Simulation summary

## a-InGaZnO4 slab with 6.9 surface OH per nm², reaction O-H* + Ru(EtCp)2 → O-Ru(EtCp)* + EtCpH (Ru(EtCp)2 = bis(ethylcyclopentadienyl)ruthenium), 1.16 nm² surface unit cell, gas-phase pressure of 10 Pa
transition-state theory on rev-vdW-DF2//r²SCAN+rVV10 results
remark: not checked against measurements; one patch of a glass that a learned potential made; the slab has a lower form
Arrhenius activation energy for desorption of the gaseous product at 250 °C: 1.54 eV
base-10 logarithm of the product desorption rate constant in s⁻¹ at 250 °C: 4.5